Ca₃Ag₃Zn₈ in Immm / r²SCAN / interband imaginary permittivity ε″ at 0.5 eV 96 / interband imaginary permittivity ε″ at 0.75 eV 57 / interband imaginary permittivity ε″ at 1 eV 48 / interband imaginary permittivity ε″ at 1.25 eV 38 / interband imaginary permittivity ε″ at 1.5 eV 29 / interband imaginary permittivity ε″ at 2 eV 13
RbLuP₂S₆ in P1̄ / r²SCAN / conduction-band density-of-states effective mass 3.0 mₑ / effective conduction band density of states (300 K) 1.3e+20 cm⁻³ / energy separation between the two lowest conduction bands 0.15 eV / hole effective mass mh* 2.2 mₑ / valence-band density-of-states effective mass 3.8 mₑ / VB effective density of states at 300 K 1.8e+20 cm⁻³
SrCoCuGe₂ in I4̄m2 / r²SCAN / maximum spin moment within an atomic sphere 1.61 μB
Mg₃IrO₆ in R3̄ / r²SCAN / VB effective density of states at 300 K 5.7e+20 cm⁻³ / energy separation to the next valence band of the same spin 0.00 eV / absolute VBM↑–VBM↓ separation 0.14 eV